formula	case	theory	remark	adsorption energy before reaction (negative if bound) [eV]	reaction energy (from the separated reactants to the separated products) [eV]	reaction energy (from the separated reactants to the adsorbed products, before desorption) [eV]	desorption energy of the gaseous product [eV]
Si(100)-(2×1):H with one H on each dimer atom	etch step (*Si)SiF3 + H2O(g) → *SiH + SiF3(OH)(g) (H2O breaking the last Si-Si back bond; once the site has reacted with 2 HF), cell area 1.18 nm²	HSE06-D3(BJ)//r2SCAN+rVV10	not checked against measurements	-0.22	-0.96	-1.36	0.40